DFT results

When Fr2CaH4 (I4/mmm) is calculated with HSE06, the calculated direct band gap is 3.719 eV and the hole effective mass (harmonic mean over directions) is 0.872 m_e.
We ran BEEF-vdW on Sr2BN2Cl (R-3m) (remark: without LO-TO splitting) and found that its maximum zone-center phonon frequency (no LO-TO splitting) is 1716 cm⁻¹.